Crystal; Symmetry; Method; Energy of mixing ΔE_mix (reference states: Mg₂Zn₆SeSTe₆ and Hg₂Zn₆SeSTe₆, both in space group Cm) [meV per atom]
MgHgZn6SeSTe6; Cm; HSE06; -2.429